rhabdophane-type yttrium phosphate, temperature: 300
functional: r2SCAN
share of the heat-carrying phonons' scattering that is by four-phonon collisions at 300 K by the Boltzmann equation in r2SCAN: 9 %
free path beyond which half of the heat is carried at 300 K by the Boltzmann equation in r2SCAN: 15.8 nm

KBi (#19)
functional: r2SCAN+rVV10
net moment: 0.0 μB/atom

RbAgAu2Se2 (#12)
functional: r2SCAN+rVV10
density: 7.33 g/cm³
energy above competing phases: 27 meV/atom
cohesive energy: 3.30 eV/atom

SrBeAsH (#129)
functional: a constant relaxation time in r2SCAN with spin-orbit coupling
Seebeck coefficient with 10²⁰ electrons per cm³ at 600 K from the bands alone: -176 μV/K
Seebeck coefficient with 10²⁰ holes per cm³ at 600 K from the bands alone: 244 μV/K